First-principles data

r²SCAN+rVV10 gives a single Ta adatom at a close-packed step on vicinal Mo(110) (remark: the slab's magnetism may be an artefact) a first-neighbor distance to Mo at the foot of the step of 2.48 Å, an atoms-in-molecules (Bader) charge at the step foot of 0.27 e and an absolute Hirshfeld spin magnetic moment at the base of the step of 0.01 μB.

rev-vdW-DF2 gives a single Pt atom adsorbed on the pristine β-Mo₂N(001) surface a closest Mo separation at the diffusion saddle point (lowest-barrier hop) of 2.39 Å, a Δz from the clean surface's topmost atom, at the saddle point of the hop with the lowest activation energy of 1.90 Å, a q_Bader at the saddle point of the easiest hop of -0.60 e and a magnitude of the Hirshfeld atomic spin population N↑ − N↓ of the adatom at the easiest hop's saddle point of 0.00 μB.